DFT results

SiO2(101) surface (α-cristobalite) bearing 4.9 OH/nm² as single silanols, reaction O-Ni(C5H5)* + H2 → O-NiH* + CpH (co-reactant's ligand exchange; following O-H* + NiCp2 → O-Ni(C5H5)* + CpH; the grafted Ni is bonded to one O of the surface), 1.63 nm² surface cell
functional: ωB97M-V//r2SCAN+rVV10
remark: r2SCAN+rVV10 missed its lab check on barriers; a spin crossing wasn't calculated
activation barrier (from the adsorbed state): 1.34 eV
transition-state energy (relative to the separated reactants): 1.24 eV
reverse barrier (from the adsorbed products): 0.85 eV
overall barrier (largest rise from any state to a later one, desorption included): 1.47 eV